Computed values

ReZnBiO7 in P-3, No. 147 by HSE06 -> computed least direct gap 2.54 eV, computed band gap with spin-orbit coupling 2.55 eV